Simulation summary

surface reaction C2H2* → CHC* + H* on the Si-terminated PtSi(011) surface (axes b < a < c) by harmonic transition-state theory on rev-vdW-DF2 (remark: this method missed its lab check on barriers) => log10 of the forward rate constant in s⁻¹ (200 °C) -7.4, log10 of the forward rate constant in s⁻¹ (300 °C) -3.6, log10 of the forward rate constant in s⁻¹ (400 °C) -0.9, log10 of the backward rate constant in s⁻¹ (300 °C, per site at unit coverages) -0.1, log10 of the reaction probability per collision from the gas (300 °C) -1.0
SiHF2* dissociation to SiHF* + F* at the (111) surface of molybdenum by r²SCAN+rVV10//rev-vdW-DF2 (remark: not checked against measurements) => reaction energy (each species adsorbed separately) 0.02 eV
gas-phase reaction Ru(C2H5)Cp(CO) + Si(OH)(OSiH3)3 → RuH(OSi(OSiH3)3)(C2H5)Cp(CO), second reactant: a molecular model of a lone silanol; surface modeled: silica by transition-state theory with Eckart tunneling on ωB97M-V//ωB97X-D3(BJ) (remark: not checked against measurements) => log10 of the reaction probability per collision (100 °C, high-pressure limit) -17.0, log10 of the reaction probability per collision (200 °C, high-pressure limit) -15.2, log10 of the reaction probability per collision (300 °C, high-pressure limit) -14.0, log10 of the reaction probability per collision (400 °C, high-pressure limit) -13.1
the gas-phase reaction AlBr3 + HF → AlFBr2 + HBr by CCSD(T)//PBE0-D3(BJ) => reaction enthalpy at 298 K -25.1 kJ/mol